First-principles data

Crystal  Symmetry  Case  Theory  Remark  Result
Mo2Ti2CN  Imm2, no. 44  -1.5% biaxial strain in the (100) plane  DFT-r2SCAN  -  DOS within ~0.2 eV of EF 0.869 states/eV per atom; strain energy Es 6.389 meV/atom; half-trace of the in-plane stress tensor (compression negative) -4.183 GPa
Ga4CuPd3La2  P-4m2, no. 115  -  vdW-DF-cx  doubtful  DOS within ~0.2 eV of EF 0.633 states/eV per atom
PdSr5  P4/mmm, no. 123  -  DFT (LDA)  -  DOS within ~0.2 eV of EF 0.852 states/eV per atom
In2IrLa  Cmcm, no. 63  -  TM  -  DOS within ~0.2 eV of EF 0.626 states/eV per atom
Sn2MnZr4Hf2  Amm2, no. 38  -  rVV10  -  DOS within ~0.2 eV of EF 1.011 states/eV per atom
BiInNi2  P4mm, no. 99  -  DFT-HSE06  -  DOS within ~0.2 eV of EF 0.320 states/eV per atom; mean carrier speed at the Fermi energy 7.019 10⁵ m/s
α-Ti  P6_3/mmc, no. 194  -  WC+SOC  -  DOS within ~0.2 eV of EF 1.172 states/eV per atom; mean carrier speed at the Fermi energy 2.444 10⁵ m/s
TaNbCo4Mo2  P-4m2  +1.5% biaxial strain in the (001) plane  OFR2  -  DOS within ~0.2 eV of EF 1.343 states/eV per atom
Ga4Au3PdY2  P-4m2, no. 115  on the lattice of Y2PdCu3Ga4  v2-sregTM  -  DOS within ~0.2 eV of EF 0.445 states/eV per atom
Au3In2  P-3m1  +1.6% biaxial strain in the (10-10) plane  DFT-r2SCAN  -  DOS within ~0.2 eV of EF 0.269 states/eV per atom; strain energy Es 0.043 meV/atom; half-trace of the in-plane stress tensor (compression negative) 0.428 GPa
Al2Cu3Co2Nb  P3m1, no. 156  on the lattice of NbIr2Cu3Al2  DFT-PBEsol  -  DOS within ~0.2 eV of EF 0.817 states/eV per atom
TaPtSe2Te2  -  sheet  DFT-r2SCAN  -  DOS within ~0.2 eV of EF 0.510 states/eV per atom